Computed values

Formula	Symmetry	Case	Functional	Remark	Result
ordered Hf$_{0.5}$Zr$_{0.5}$H$_2$	Imma, no. 74	tantalum-for-zirconium substitution (Ta$_{\mathrm{Zr}}$) (site 2 of 2), 1 in every 4 substituted	DFT-PBE	-	density of states within about 0.4 eV of the Fermi energy 0.276 states/eV per atom
SSeZr	P$\bar{3}$m1, no. 164	two-dimensional structure, 1L nanosheet	PBE+D3(BJ)	-	energy of cleavage 0.42 J m-2
Al$_9$GaIn$_2$N$_{12}$	P31m, no. 157	-	DFT-PBEsol	-	directionally averaged hole effective mass (harmonic mean) 0.680 m₀; alloy formation enthalpy from the P3m1 parent compounds GaAl$_3$N$_4$ and InAl$_3$N$_4$ -3.216 meV/atom
Br$_5$Mg$_4$P(10$\bar{1}$0) surface	P$\bar{6}$2m, no. 189	thickness t = 20.4 Å	DFT-PBE	-	electron affinity χ 3.49 eV
Al2SeS	P3m1	sheet, 4 layers	HSE06@PBE	doubtful	electron affinity χ 3.86 eV
alpha-AlF3	R-3c	(10-10) surface, 7.1 Å film	DFT-PBEsol	-	electron affinity χ 3.69 eV
zinc silicon nitride	R3m, no. 160	gallium-for-zinc substitution (Ga$_{\mathrm{Zn}}$), 1 in every 7 substituted	DFT-PBE	-	ΔE$_{sub}$ 0.23 eV
C$_3$Ta$_2$Zr	P$\bar{3}$m1, no. 164	neutral tantalum monovacancy (V$_{\mathrm{Ta}}$), 24-atom supercell, referenced to the pure elements	SevenNet-l3i5 (machine-learned potential)	-	defect formation enthalpy ΔH$_f$ 5.14 eV
ordered Zr$_{0.5}$Ti$_{0.5}$N	R$\bar{3}$m, no. 166	tungsten-for-titanium substitution (W$_{\mathrm{Ti}}$), 1 in every 7 substituted	DFT-PBE	-	density of states within about 0.4 eV of the Fermi energy 0.417 states/eV per atom
dinickel boride(101) surface	I4/mcm, no. 140	thickness t = 4.8 Å	PBE+rVV10L	doubtful	density of states within about 0.2 eV of the Fermi energy 0.520 states/eV per atom
Al$_2$H$_2$O$_3$S	-	neutral sulfur monovacancy (V$_{\mathrm{S}}$) in a sheet, calculated in a cell of 32 atoms	HSE06@PBE	doubtful	electron affinity χ 1.01 eV
O$_4$Sn$_3$Zn	Pmm2, no. 25	two-dimensional structure, 1L nanosheet	PBE+D3(BJ)	-	electron effective mass m* 0.78 m₀